Simulation summary

Al2 Au6 Sn1 (space group C2/m) was studied in r²SCAN, where its V/N equals 18.9 Å³ per atom.
Within r2SCAN+rVV10, S8 Sr2 U3 (space group C2/m) is found to have a computed Eg^SOC of 0.00 eV.